We ran rev-vdW-DF2 on WCp2H2 adsorbed on bare Cu(111) (coverage 1.14 per nm², intact) and found that its shortest interfacial H-Cu bond, adsorbate H to substrate Cu is 1.85 Å.